Computed values

perovskite-phase SrTiO3 with Al occupying 1 of the Ti sites and F occupying 1 of the O sites in 8 formula units, most favorable arrangement found, cell and ions relaxed, space group P1, pseudo-cubic axes with a ≤ b ≤ c, monodomain fixed-strain response at 0 K | DFT (LDA) (remark: the same calculation in r2SCAN+rVV10 missed its lab check; the cell is polar, so this may be a frozen ferroelectric's response; omits the quantum motion that keeps real SrTiO3 non-polar) | permittivity between fields of ±1 MV/cm (along a): 114 | polarization induced by 1 MV/cm (along a, in the stiffer sense): 9.64 μC/cm² | energy density stored at 1 MV/cm (along a, in the stiffer sense): 4.29 J/cm³ | polarization induced by 1 MV/cm (along a, in the softer sense): 10.44 μC/cm² | energy density stored at 1 MV/cm (along a, in the softer sense): 4.64 J/cm³
periodic stack of TiO2 and SiO2 (001) layers sharing one rutile lattice, 3 and 3 cation planes in turn, stress-free, space group Amm2, the ideal rutile cell's axes a ≤ b, single domain at 0 K and fixed strain | DFT (LDA) (remark: the same calculation in r2SCAN+rVV10 missed its lab check; the cell is polar, so this may be a frozen ferroelectric's response; undoped rutile TiO2 comes out much too soft) | permittivity between fields of ±1 MV/cm (normal to the layers): 21.8 | polarization induced by 1 MV/cm (normal to the layers): 1.84 μC/cm² | energy density stored at 1 MV/cm (normal to the layers): 0.92 J/cm³
perovskite BaTiO3 with 2 La for Ba and 1 Ba vacancy in 8 formula units, lowest arrangement found, stress-free, space group Cm, pseudocubic axes a ≤ b ≤ c, single domain at 0 K and fixed strain | DFT-PBEsol (remark: the same calculation in r2SCAN+rVV10 missed its lab check; functionals disagree on how polar it is; seems to include a switch that may be irreversible; the cell is polar, so this may be a frozen ferroelectric's response) | permittivity between fields of ±1 MV/cm (along a): 280 | polarization induced by 1 MV/cm (along a, in the stiffer sense): 9.57 μC/cm² | energy density stored at 1 MV/cm (along a, in the stiffer sense): 4.14 J/cm³ | polarization induced by 1 MV/cm (along a, in the softer sense): 39.75 μC/cm² | energy density stored at 1 MV/cm (along a, in the softer sense): 4.66 J/cm³
anatase polymorph of TiO2 with 1 La and 1 V incorporated substitutionally at Ti sites for every 8 formula units, lowest in energy of the arrangements tried, relaxed to σ_ij = 0, P1 space group, ideal anatase frame with a ≤ b, one domain, fixed-strain response at 0 K | DFT-PBEsol (remark: the same calculation in r2SCAN+rVV10 missed its lab check; functionals give different space groups; the cell is polar, so this may be a frozen ferroelectric's response) | permittivity between fields of ±1 MV/cm (along b): 79.1 | polarization induced by 1 MV/cm (along b, in the stiffer sense): 5.95 μC/cm² | energy density stored at 1 MV/cm (along b, in the stiffer sense): 2.34 J/cm³ | polarization induced by 1 MV/cm (along b, in the softer sense): 7.88 μC/cm² | energy density stored at 1 MV/cm (along b, in the softer sense): 2.41 J/cm³
perovskite-phase CaTiO3 with La occupying 2 of the Ca sites and Sc occupying 2 of the Ti sites in 8 formula units, one stress-free quasi-random supercell, space group: P1, pseudocubic axes: a ≤ b ≤ c, single domain, temperature: 0 K, strain: fixed | DFT-PBEsol (remark: the same calculation in r2SCAN+rVV10 missed its lab check; the perovskite cell's tilts and polarity may come from its cation order; functionals disagree on how polar it is; seems to include a switch that may be irreversible; the cell is polar, so this may be a frozen ferroelectric's response; r2SCAN+rVV10 overestimates undoped CaTiO3's permittivity) | permittivity between fields of ±1 MV/cm (along a): 186 | polarization induced by 1 MV/cm (along a, in the stiffer sense): 9.20 μC/cm² | energy density stored at 1 MV/cm (along a, in the stiffer sense): 3.73 J/cm³ | polarization induced by 1 MV/cm (along a, in the softer sense): 23.60 μC/cm² | energy density stored at 1 MV/cm (along a, in the softer sense): 4.04 J/cm³
perovskite-structured KTaO3, stress-free, space group Pm-3m, pseudocubic axes a ≤ b ≤ c, single domain at 0 K and fixed strain | DFT-PBEsol (remark: the same calculation in r2SCAN+rVV10 missed its lab check; the soft mode is very sensitive to the pseudopotentials) | permittivity between fields of ±1 MV/cm (along c): 152 | polarization induced by 1 MV/cm (along c): 13.36 μC/cm² | energy density stored at 1 MV/cm (along c): 4.97 J/cm³
rutile TiO2 with 2 Ti replaced by La and 1 oxygen vacancy in a supercell of 8 formula units, most stable configuration considered, (110) epilayer with -2% biaxial strain, P1 symmetry, undistorted rutile axes ordered so that a ≤ b, one domain, fixed cell, 0 K | DFT-PBEsol (remark: the same calculation in r2SCAN+rVV10 missed its lab check; the rutile cell is probably only metastable; the rutile cell is partly reconstructed; for one orientation of the dopants; undoped rutile TiO2 comes out much too soft) | permittivity between fields of ±1 MV/cm (normal to the film): 13.9 | polarization induced by 1 MV/cm (normal to the film, in the stiffer sense): 1.13 μC/cm² | energy density stored at 1 MV/cm (normal to the film, in the stiffer sense): 0.56 J/cm³
perovskite-phase CaTiO3 with Y occupying 1 of the Ca sites and Al occupying 1 of the Ti sites in 8 formula units, one stress-free quasi-random supercell, space group: P1, pseudocubic axes: a ≤ b ≤ c, single domain, temperature: 0 K, strain: fixed | DFT (LDA) (remark: the same calculation in r2SCAN+rVV10 missed its lab check; the cell is polar, so this may be a frozen ferroelectric's response; r2SCAN+rVV10 overestimates undoped CaTiO3's permittivity) | permittivity between fields of ±1 MV/cm (along a): 83.8 | polarization induced by 1 MV/cm (along a, in the stiffer sense): 7.28 μC/cm² | energy density stored at 1 MV/cm (along a, in the stiffer sense): 3.42 J/cm³ | polarization induced by 1 MV/cm (along a, in the softer sense): 7.38 μC/cm² | energy density stored at 1 MV/cm (along a, in the softer sense): 3.48 J/cm³
perovskite SrTiO3, (110) film clamped to the lattice of BaSnO3, space group Cc, pseudocubic axes a ≤ b, single domain at 0 K and fixed strain | DFT (LDA) (remark: the same calculation in r2SCAN+rVV10 missed its lab check; the cell is polar, so this may be a frozen ferroelectric's response; omits the quantum motion that keeps real SrTiO3 non-polar) | permittivity between fields of ±1 MV/cm (normal to the film): 43.9 | polarization induced by 1 MV/cm (normal to the film): 3.80 μC/cm² | energy density stored at 1 MV/cm (normal to the film): 1.90 J/cm³
Zr-doped anatase TiO2 (4 Zr replacing Ti per 8 f.u.), one quasirandom arrangement, sp. gr. P21, ideal anatase axes labeled so that a ≤ b, monodomain at T = 0 K, cell parameters fixed at zero-stress values | DFT (LDA) (remark: the same calculation in r2SCAN+rVV10 missed its lab check; functionals disagree on how polar it is) | permittivity between fields of ±1 MV/cm (along b): 65.9 | polarization induced by 1 MV/cm (along b, in the stiffer sense): 4.52 μC/cm² | energy density stored at 1 MV/cm (along b, in the stiffer sense): 1.90 J/cm³ | polarization induced by 1 MV/cm (along b, in the softer sense): 6.99 μC/cm² | energy density stored at 1 MV/cm (along b, in the softer sense): 2.65 J/cm³
perovskite LaAlO3, (001) film at +1% biaxial strain, space group Imma, pseudocubic axes a ≤ b, single domain at 0 K and fixed strain | DFT-PBEsol (remark: not checked against measurements) | permittivity between fields of ±1 MV/cm (normal to the film): 25.4 | polarization induced by 1 MV/cm (normal to the film): 2.16 μC/cm² | energy density stored at 1 MV/cm (normal to the film): 1.09 J/cm³
rutile TiO2, (110) film strained 50% of the way to the lattice of RhO2, space group Ima2, the ideal rutile cell's axes a ≤ b, single domain at 0 K and fixed strain | r2SCAN+rVV10 with PBEsol's Born charges and ε∞ (remark: this method missed its lab check; functionals disagree on how polar it is; undoped rutile TiO2 comes out much too soft) | permittivity between fields of ±1 MV/cm (normal to the film): 273 | polarization induced by 1 MV/cm (normal to the film): 24.05 μC/cm² | energy density stored at 1 MV/cm (normal to the film): 8.29 J/cm³
rutile TiO2 with 2 Ti replaced by Ga and 1 oxygen vacancy in a supercell of 24 formula units, lowest arrangement found, stress-free, space group Amm2, the ideal rutile cell's axes a ≤ b, single domain at 0 K and fixed strain | DFT-PBEsol (remark: the same calculation in r2SCAN+rVV10 missed its lab check; its symmetry isn't settled; undoped rutile TiO2 comes out much too soft) | permittivity between fields of ±1 MV/cm (along c): 316 | polarization induced by 1 MV/cm (along c): 27.93 μC/cm² | energy density stored at 1 MV/cm (along c): 9.03 J/cm³
perovskite-structured CaZrO3, film with -2% equibiaxial strain in the (001) plane, P21/m symmetry, axes a_pc ≤ b_pc, monodomain, cell fully clamped, 0 K | r2SCAN+rVV10 with PBEsol's Born charges and ε∞ (remark: not checked against measurements) | permittivity between fields of ±1 MV/cm (normal to the film): 35.2 | polarization induced by 1 MV/cm (normal to the film): 3.03 μC/cm² | energy density stored at 1 MV/cm (normal to the film): 1.50 J/cm³
RP-phase Sr3Zr2O7, stress-free, space group Cmc21, the ideal Ruddlesden-Popper cell's axes a ≤ b, single domain at 0 K and fixed strain | r2SCAN+rVV10 with PBEsol's Born charges and ε∞ (remark: not checked against measurements) | permittivity between fields of ±1 MV/cm (along b): 30.9 | polarization induced by 1 MV/cm (along b, in the stiffer sense): 2.62 μC/cm² | energy density stored at 1 MV/cm (along b, in the stiffer sense): 1.31 J/cm³ | polarization induced by 1 MV/cm (along b, in the softer sense): 2.68 μC/cm² | energy density stored at 1 MV/cm (along b, in the softer sense): 1.33 J/cm³
perovskite SrTiO3 with 1 Ba for Sr in 4 formula units, (001) film at +1% biaxial strain, space group Pm, pseudocubic axes a ≤ b, single domain at 0 K and fixed strain | DFT (LDA) (remark: the same calculation in r2SCAN+rVV10 missed its lab check; for one orientation of the dopants; the cell is polar, so this may be a frozen ferroelectric's response; omits the quantum motion that keeps real SrTiO3 non-polar) | permittivity between fields of ±1 MV/cm (normal to the film): 143 | polarization induced by 1 MV/cm (normal to the film): 12.53 μC/cm² | energy density stored at 1 MV/cm (normal to the film): 5.68 J/cm³
rutile TiO2 with 2 Ti replaced by Ga and 1 oxygen vacancy in a supercell of 8 formula units, coherent (110) epitaxy on SnO2, most stable of the configurations tested, P1, ideal rutile setting with a ≤ b, single-domain state at 0 K, strain held fixed | DFT (LDA) (remark: the same calculation in r2SCAN+rVV10 missed its lab check; for one orientation of the dopants; the cell is polar, so this may be a frozen ferroelectric's response; undoped rutile TiO2 comes out much too soft) | permittivity between fields of ±1 MV/cm (normal to the film): 32.3 | polarization induced by 1 MV/cm (normal to the film, in the stiffer sense): 2.76 μC/cm² | energy density stored at 1 MV/cm (normal to the film, in the stiffer sense): 1.38 J/cm³
perovskite NaTaO3, (001) film at -1% biaxial strain, space group Pnma, pseudocubic axes a ≤ b, single domain at 0 K and fixed strain | r2SCAN+rVV10 with PBEsol's Born charges and ε∞ (remark: this method missed its lab check; the soft mode is very sensitive to the pseudopotentials) | permittivity between fields of ±1 MV/cm (normal to the film): 144 | polarization induced by 1 MV/cm (normal to the film): 12.67 μC/cm² | energy density stored at 1 MV/cm (normal to the film): 5.67 J/cm³
(Pb + Ta)-doped rutile TiO2 (8-f.u. cell, Ti sites substituted with 1 Pb and 2 Ta), lowest-energy ordering found, stress-free Cm structure, ideal rutile setting with a ≤ b, clamped single-domain response at 0 K | r2SCAN+rVV10 with PBEsol's Born charges and ε∞ (remark: this method missed its lab check; the cell is polar, so this may be a frozen ferroelectric's response; undoped rutile TiO2 comes out much too soft) | permittivity between fields of ±1 MV/cm (along c): 42.0 | polarization induced by 1 MV/cm (along c, in the stiffer sense): 3.55 μC/cm² | energy density stored at 1 MV/cm (along c, in the stiffer sense): 1.76 J/cm³ | polarization induced by 1 MV/cm (along c, in the softer sense): 3.72 μC/cm² | energy density stored at 1 MV/cm (along c, in the softer sense): 1.87 J/cm³
rutile TiO2, (110) film at -3% biaxial strain, space group C2/m, the ideal rutile cell's axes a ≤ b, single domain at 0 K and fixed strain | DFT (LDA) (remark: the same calculation in r2SCAN+rVV10 missed its lab check; functionals give different space groups; undoped rutile TiO2 comes out much too soft) | permittivity between fields of ±1 MV/cm (normal to the film): 80.8 | polarization induced by 1 MV/cm (normal to the film): 7.07 μC/cm² | energy density stored at 1 MV/cm (normal to the film): 3.62 J/cm³
RP-phase Sr3Hf2O7, (001) film at +2% biaxial strain, space group Cmc21, the ideal Ruddlesden-Popper cell's axes a ≤ b, single domain at 0 K and fixed strain | DFT (LDA) (remark: not checked against measurements) | permittivity between fields of ±1 MV/cm (normal to the film): 15.9 | polarization induced by 1 MV/cm (normal to the film): 1.32 μC/cm² | energy density stored at 1 MV/cm (normal to the film): 0.66 J/cm³
rutile TiO2 with 2 Ti replaced by Ga and 1 oxygen vacancy in a supercell of 8 formula units, coherent (110) epitaxy on RuO2, most stable of the configurations tested, P1, ideal rutile setting with a ≤ b, single-domain state at 0 K, strain held fixed | DFT (LDA) (remark: the same calculation in r2SCAN+rVV10 missed its lab check; for one orientation of the dopants; the cell is polar, so this may be a frozen ferroelectric's response; undoped rutile TiO2 comes out much too soft) | permittivity between fields of ±1 MV/cm (normal to the film): 82.4 | polarization induced by 1 MV/cm (normal to the film, in the stiffer sense): 5.62 μC/cm² | energy density stored at 1 MV/cm (normal to the film, in the stiffer sense): 2.69 J/cm³
perovskite-structured CaHfO3, film with -1% equibiaxial strain in the (001) plane, P21/m symmetry, axes a_pc ≤ b_pc, monodomain, cell fully clamped, 0 K | DFT (LDA) (remark: not checked against measurements) | permittivity between fields of ±1 MV/cm (normal to the film): 25.6 | polarization induced by 1 MV/cm (normal to the film): 2.18 μC/cm² | energy density stored at 1 MV/cm (normal to the film): 1.09 J/cm³
4-formula-unit SrTiO3 perovskite supercell with 1 Zr substituted for Ti, (001)-oriented film clamped to a LaNiO3 substrate lattice, P4 phase, pseudocubic axes with a ≤ b, monodomain at 0 K and fixed strain | DFT (LDA) (remark: the same calculation in r2SCAN+rVV10 missed its lab check; for one orientation of the dopants; the cell is polar, so this may be a frozen ferroelectric's response; omits the quantum motion that keeps real SrTiO3 non-polar) | permittivity between fields of ±1 MV/cm (normal to the film): 40.4 | polarization induced by 1 MV/cm (normal to the film, in the stiffer sense): 3.36 μC/cm² | energy density stored at 1 MV/cm (normal to the film, in the stiffer sense): 1.62 J/cm³
rutile TiO2 with 2 Ti replaced by Al and 1 oxygen vacancy in a supercell of 16 formula units, most stable configuration found, (110)-oriented film, +1% in-plane biaxial strain, Cm symmetry, axes of the ideal rutile cell, a ≤ b, monodomain, fixed strain, 0 K | r2SCAN+rVV10 with PBEsol's Born charges and ε∞ (remark: this method missed its lab check; the rutile cell can't hold a distortion that may lower it; for one orientation of the dopants; the cell is polar, so this may be a frozen ferroelectric's response; undoped rutile TiO2 comes out much too soft) | permittivity between fields of ±1 MV/cm (normal to the film): 69.4 | polarization induced by 1 MV/cm (normal to the film, in the stiffer sense): 6.02 μC/cm² | energy density stored at 1 MV/cm (normal to the film, in the stiffer sense): 2.93 J/cm³
Ruddlesden-Popper Sr2TiO4 with 2 Hf for Ti in 4 formula units, lowest arrangement found, stress-free, space group P21/c, the ideal Ruddlesden-Popper cell's axes a ≤ b, single domain at 0 K and fixed strain | DFT (LDA) (remark: the same calculation in r2SCAN+rVV10 missed its lab check) | permittivity between fields of ±1 MV/cm (along b): 34.3 | polarization induced by 1 MV/cm (along b): 2.95 μC/cm² | energy density stored at 1 MV/cm (along b): 1.48 J/cm³
rutile TiO2 with 1 Mg for Ti and 1 O vacancy in 8 formula units, lowest arrangement found, (110) film at 0% biaxial strain, space group Cm, the ideal rutile cell's axes a ≤ b, single domain at 0 K and fixed strain | DFT (LDA) (remark: the same calculation in r2SCAN+rVV10 missed its lab check; for one orientation of the dopants; the cell is polar, so this may be a frozen ferroelectric's response; undoped rutile TiO2 comes out much too soft) | permittivity between fields of ±1 MV/cm (normal to the film): 65.2 | polarization induced by 1 MV/cm (normal to the film, in the stiffer sense): 5.19 μC/cm² | energy density stored at 1 MV/cm (normal to the film, in the stiffer sense): 2.52 J/cm³
rutile TiO2 with 2 Ti replaced by Sc and 1 oxygen vacancy in a supercell of 8 formula units, epitaxial (110) film at +2% biaxial strain, lowest in energy of the configurations tested, Imm2, referred to ideal rutile axes, a ≤ b, mechanically clamped monodomain at 0 K | r2SCAN+rVV10 with PBEsol's Born charges and ε∞ (remark: this method missed its lab check; functionals disagree on whether it's polar; for one orientation of the dopants; undoped rutile TiO2 comes out much too soft) | permittivity between fields of ±1 MV/cm (normal to the film): 22.8 | polarization induced by 1 MV/cm (normal to the film, in the stiffer sense): 1.84 μC/cm² | energy density stored at 1 MV/cm (normal to the film, in the stiffer sense): 0.91 J/cm³
anatase TiO2 co-doped with 2 La on Ti and 2 Cl on O sites per 8 formula units, minimum-energy configuration among those examined, no residual stress, sp. gr. P-1, anatase parent-cell axes (a ≤ b), monodomain at constant strain and 0 K | DFT-PBEsol (remark: the same calculation in r2SCAN+rVV10 missed its lab check; the anatase cell is probably only metastable; the anatase cell is partly reconstructed) | permittivity between fields of ±1 MV/cm (along a): 21.5 | polarization induced by 1 MV/cm (along a): 1.82 μC/cm² | energy density stored at 1 MV/cm (along a): 0.90 J/cm³
perovskite CaTiO3 with 6 Y for Ca and 6 Al for Ti in 8 formula units, one quasi-random cell, stress-free, space group Pm, pseudocubic axes a ≤ b ≤ c, single domain at 0 K and fixed strain | r2SCAN+rVV10 with PBEsol's Born charges and ε∞ (remark: not checked against measurements; the perovskite cell's tilts and polarity may come from its cation order; r2SCAN+rVV10 overestimates undoped CaTiO3's permittivity) | permittivity between fields of ±1 MV/cm (along a): 24.2 | polarization induced by 1 MV/cm (along a): 2.05 μC/cm² | energy density stored at 1 MV/cm (along a): 1.03 J/cm³
8-formula-unit BaTiO3 perovskite supercell with 7 Ca substituted for Ba, one quasi-random cell, stress-free, space group Pm, pseudocubic axes a ≤ b ≤ c, single domain at 0 K and fixed strain | DFT-PBEsol (remark: the same calculation in r2SCAN+rVV10 missed its lab check; seems to include a switch that may be irreversible; the cell is polar, so this may be a frozen ferroelectric's response) | permittivity between fields of ±1 MV/cm (along a): 278 | polarization induced by 1 MV/cm (along a): 24.53 μC/cm² | energy density stored at 1 MV/cm (along a): 10.80 J/cm³
a (110) superlattice of perovskite SrTiO3 and LaAlO3, 1 and 1 cation planes in turn, stress-free, space group Pmma, pseudocubic axes a ≤ b, single domain at 0 K and fixed strain | DFT-PBEsol (remark: the same calculation in r2SCAN+rVV10 missed its lab check; its symmetry isn't settled; omits the quantum motion that keeps real SrTiO3 non-polar) | permittivity between fields of ±1 MV/cm (normal to the layers): 55.6 | polarization induced by 1 MV/cm (normal to the layers): 4.84 μC/cm² | energy density stored at 1 MV/cm (normal to the layers): 2.42 J/cm³